Computed values

PBEsol run on AgH2NaO2 (Pma2), (010) biaxial strain, ε_∥ = +2.4%, ε_⊥ = 0 finished: mean electron mass = 0.68 electron masses
LAK run on Ge5Pb3 (C222) finished: density of states within about 0.2 eV of the Fermi level = 0.447 states/eV per atom